Relaxed structures from a DFT study of these cases:
- the C-F pair (interstitial C and F off-centre on a vacant Ru site) in Ru (P63/mmc); 96-site supercell
- interstitial C in Ru (P63/mmc); 96-site supercell
- F off-centre on a vacant Ru site in Ru (P63/mmc); 96-site supercell

They can include metastable forms, forms that only their symmetry keeps from distorting, and reference structures, such as a clean host or a free molecule. Many lattices were held, and may come from another functional. Learned potentials proposed many of the starting structures, and made any amorphous part.

A supercell with interstitial C and F in place of Ru (1 C, 1 F and 95 Ru atoms), relaxed in r2SCAN:
97
Lattice="10.8325 0 0 -5.4162 9.3812 0 0 0 12.8055" pbc="T T T"
F -1.356 3.908 0.353
Ru 5.348 1.524 1.029
Ru 8.188 1.45 1.027
Ru 4.021 3.921 1.045
Ru 6.704 4.021 1.027
Ru 1.344 8.557 1.045
Ru 0.017 1.516 1.077
Ru 2.719 1.56 1.071
Ru 1.386 3.899 1.084
Ru -2.741 6.293 1.077
Ru 0.007 6.287 1.084
Ru 2.706 6.253 1.07
Ru 5.416 6.261 1.069
Ru -4.059 8.602 1.061
Ru -1.352 8.61 1.071
Ru 4.068 8.596 1.069
C 6.823 2.376 2.128
Ru 6.767 0.689 3.244
Ru 1.361 0.781 3.208
Ru 4.042 0.77 3.223
Ru 9.51 0.773 3.209
Ru -0.014 3.134 3.209
Ru 2.723 3.129 3.211
Ru 5.334 3.17 3.244
Ru 8.248 3.199 3.222
Ru -1.355 5.457 3.209
Ru 1.348 5.469 3.194
Ru 4.061 5.465 3.208
Ru 6.778 5.504 3.209
Ru -2.705 7.824 3.208
Ru 0.009 7.83 3.211
Ru 2.702 7.82 3.208
Ru 5.416 7.818 3.21
Ru 0.007 1.57 5.334
Ru 2.706 1.564 5.342
Ru 8.135 1.57 5.344
Ru 1.356 3.903 5.335
Ru 6.782 3.915 5.344
Ru -2.699 6.257 5.334
Ru -0.004 6.258 5.335
Ru 2.71 6.255 5.335
Ru 5.419 6.26 5.339
Ru -4.061 8.6 5.337
Ru -1.354 8.598 5.342
Ru 4.069 8.599 5.339
Ru 5.412 1.561 5.353
Ru -1.332 3.921 5.353
Ru 4.054 3.92 5.366
Ru 1.36 8.587 5.366
Ru 1.354 0.783 7.471
Ru 4.062 0.782 7.469
Ru 6.774 0.781 7.472
Ru 9.484 0.783 7.462
Ru 0.005 3.128 7.477
Ru 2.705 3.129 7.475
Ru 5.417 3.131 7.472
Ru 8.128 3.129 7.467
Ru -1.351 5.477 7.477
Ru 1.353 5.472 7.463
Ru 4.061 5.476 7.473
Ru 6.774 5.476 7.462
Ru -2.708 7.817 7.471
Ru 0 7.814 7.475
Ru 2.711 7.815 7.473
Ru 5.418 7.819 7.47
Ru 0.006 1.566 9.605
Ru 2.708 1.563 9.597
Ru 5.412 1.561 9.597
Ru 8.121 1.563 9.606
Ru -1.354 3.909 9.602
Ru 1.352 3.906 9.613
Ru 4.056 3.911 9.599
Ru 6.769 3.906 9.606
Ru -2.703 6.258 9.605
Ru -0.004 6.254 9.613
Ru 2.702 6.251 9.603
Ru 5.416 6.256 9.597
Ru -4.064 8.598 9.601
Ru -1.355 8.6 9.597
Ru 1.353 8.593 9.599
Ru 4.063 8.598 9.597
Ru 1.355 0.785 11.732
Ru 4.053 0.776 11.709
Ru 6.767 0.768 11.714
Ru 9.496 0.773 11.716
Ru 0.042 3.098 11.729
Ru 2.697 3.125 11.73
Ru 5.403 3.131 11.714
Ru 8.076 3.099 11.708
Ru -1.359 5.523 11.729
Ru 4.055 5.476 11.727
Ru 6.772 5.491 11.716
Ru -2.705 7.817 11.732
Ru -0.007 7.809 11.73
Ru 2.707 7.809 11.727
Ru 5.411 7.815 11.726
Ru 1.348 5.469 11.757

A supercell with interstitial C and F in place of Ru (1 C, 1 F and 95 Ru atoms), relaxed in r2SCAN:
97
Lattice="10.8325 0 0 -5.4162 9.3812 0 0 0 12.8055" pbc="T T T"
Ru 5.348 1.524 1.019
Ru 8.193 1.524 1.019
Ru -1.328 3.925 1.04
Ru 4.036 3.925 1.04
Ru 6.77 3.951 1.04
Ru -0.009 1.556 1.064
Ru 2.717 1.556 1.064
Ru 1.354 3.909 1.067
Ru -2.715 6.247 1.065
Ru 5.423 6.247 1.065
Ru -0.002 6.259 1.068
Ru 2.71 6.259 1.068
Ru -4.062 8.602 1.055
Ru -1.351 8.607 1.072
Ru 1.354 8.582 1.073
Ru 4.059 8.607 1.072
C 6.77 2.147 2.276
Ru 1.354 0.791 3.196
Ru 4.038 0.762 3.228
Ru 9.503 0.762 3.228
Ru -0.005 3.134 3.194
Ru 2.714 3.134 3.194
Ru 5.334 3.188 3.222
Ru 8.207 3.188 3.222
Ru -1.354 5.47 3.193
Ru 1.354 5.481 3.211
Ru 4.062 5.47 3.193
Ru 6.77 5.498 3.204
Ru -2.71 7.817 3.192
Ru 0 7.823 3.187
Ru 2.708 7.823 3.187
Ru 5.419 7.817 3.192
Ru 6.77 0.623 3.444
Ru 0.005 1.564 5.34
Ru 2.703 1.564 5.34
Ru 1.354 3.909 5.336
Ru 6.77 3.919 5.349
Ru -0.022 6.223 5.323
Ru 2.73 6.223 5.323
Ru -2.709 6.259 5.334
Ru 5.417 6.259 5.334
Ru -4.062 8.599 5.332
Ru -1.395 8.597 5.328
Ru 4.103 8.597 5.328
Ru 5.371 1.604 5.369
Ru 8.17 1.604 5.369
Ru -1.349 3.927 5.357
Ru 4.057 3.927 5.357
F 1.354 8.574 6.04
Ru 1.354 0.782 7.477
Ru 4.058 0.777 7.461
Ru 6.77 0.839 7.489
Ru 9.483 0.777 7.461
Ru 0.004 3.129 7.477
Ru 2.704 3.129 7.477
Ru 5.416 3.135 7.477
Ru 8.125 3.135 7.477
Ru -1.354 5.479 7.476
Ru 1.354 5.475 7.454
Ru 4.062 5.479 7.476
Ru 6.77 5.474 7.471
Ru -2.709 7.818 7.472
Ru -0.05 7.79 7.482
Ru 2.758 7.79 7.482
Ru 5.417 7.818 7.472
Ru 0.003 1.563 9.599
Ru 2.705 1.563 9.599
Ru 5.415 1.566 9.599
Ru 8.125 1.566 9.599
Ru -1.349 3.91 9.605
Ru 1.354 3.912 9.604
Ru 4.057 3.91 9.605
Ru 6.77 3.912 9.614
Ru -2.711 6.253 9.605
Ru -0.004 6.255 9.597
Ru 2.712 6.255 9.597
Ru 5.419 6.253 9.605
Ru -4.062 8.597 9.608
Ru -1.356 8.589 9.6
Ru 1.354 8.595 9.593
Ru 4.064 8.589 9.6
Ru 1.354 0.783 11.732
Ru 4.05 0.766 11.698
Ru 6.77 0.77 11.719
Ru 9.491 0.766 11.698
Ru 0.006 3.125 11.733
Ru 2.702 3.125 11.733
Ru 5.409 3.13 11.722
Ru 8.132 3.13 11.722
Ru -1.35 5.475 11.731
Ru 1.354 5.474 11.742
Ru 4.058 5.475 11.731
Ru 6.77 5.473 11.725
Ru -2.705 7.813 11.736
Ru 0 7.814 11.731
Ru 2.708 7.814 11.731
Ru 5.413 7.813 11.736

A supercell with interstitial C and F in place of Ru (1 C, 1 F and 95 Ru atoms), relaxed in r2SCAN:
97
Lattice="10.8325 0 0 -5.4162 9.3812 0 0 0 12.8055" pbc="T T T"
F 5.317 1.507 0.276
Ru 8.211 1.518 1.043
Ru 6.774 4.007 1.043
Ru 0.026 1.561 1.064
Ru 2.665 1.56 1.079
Ru -1.331 3.922 1.05
Ru 1.354 3.908 1.07
Ru 4.015 3.963 1.063
Ru 5.423 6.248 1.07
Ru -2.698 6.278 1.064
Ru -0.001 6.254 1.07
Ru 2.721 6.261 1.063
Ru 1.378 8.531 1.063
Ru -4.062 8.599 1.069
Ru -1.379 8.564 1.079
Ru 4.06 8.609 1.07
C 6.683 2.295 2.035
Ru 6.763 0.718 3.217
Ru 1.351 0.781 3.211
Ru 4.055 0.777 3.202
Ru 9.511 0.77 3.219
Ru -0.006 3.13 3.203
Ru 2.722 3.126 3.196
Ru 5.358 3.153 3.217
Ru 8.174 3.156 3.213
Ru -1.355 5.465 3.203
Ru 1.356 5.473 3.209
Ru 4.065 5.466 3.214
Ru 6.776 5.506 3.219
Ru -2.71 7.815 3.211
Ru 0.005 7.83 3.196
Ru 2.704 7.823 3.214
Ru 5.411 7.815 3.206
Ru 0.002 1.565 5.345
Ru 2.71 1.562 5.332
Ru 5.406 1.558 5.334
Ru 8.127 1.555 5.347
Ru 1.351 3.903 5.333
Ru 6.764 3.916 5.347
Ru -2.706 6.255 5.345
Ru -0.007 6.255 5.333
Ru 2.709 6.255 5.342
Ru 5.415 6.255 5.34
Ru -4.063 8.599 5.335
Ru -1.354 8.602 5.332
Ru 4.062 8.597 5.34
Ru -1.35 3.911 5.355
Ru 4.047 3.914 5.368
Ru 1.351 8.583 5.368
Ru 1.355 0.783 7.47
Ru 4.059 0.78 7.472
Ru 6.769 0.779 7.469
Ru 9.479 0.78 7.473
Ru 0 3.128 7.473
Ru 2.705 3.124 7.468
Ru 5.413 3.127 7.469
Ru 8.123 3.126 7.463
Ru -1.353 5.472 7.473
Ru 1.351 5.47 7.468
Ru 4.059 5.474 7.474
Ru 6.769 5.473 7.473
Ru -2.707 7.818 7.47
Ru -0.004 7.816 7.468
Ru 2.708 7.814 7.474
Ru 5.414 7.816 7.468
Ru 0.001 1.563 9.598
Ru 2.701 1.559 9.6
Ru 5.415 1.563 9.604
Ru 8.124 1.558 9.606
Ru -1.354 3.909 9.602
Ru 1.355 3.908 9.603
Ru 4.062 3.912 9.608
Ru 6.766 3.911 9.606
Ru -2.708 6.255 9.598
Ru 0 6.256 9.603
Ru 2.705 6.252 9.601
Ru 5.414 6.258 9.598
Ru -4.066 8.597 9.598
Ru -1.361 8.596 9.6
Ru 1.357 8.598 9.608
Ru 4.064 8.595 9.598
Ru 3.985 0.737 11.701
Ru 6.82 0.746 11.718
Ru 1.355 0.78 11.729
Ru 9.486 0.779 11.719
Ru 0.007 3.13 11.73
Ru 2.706 3.127 11.746
Ru 8.128 3.129 11.719
Ru 5.41 3.188 11.718
Ru -1.348 5.477 11.73
Ru 1.354 5.472 11.736
Ru 4.062 5.476 11.727
Ru 6.772 5.48 11.719
Ru -2.71 7.819 11.729
Ru -0.001 7.816 11.746
Ru 2.711 7.816 11.727
Ru 5.414 7.816 11.735
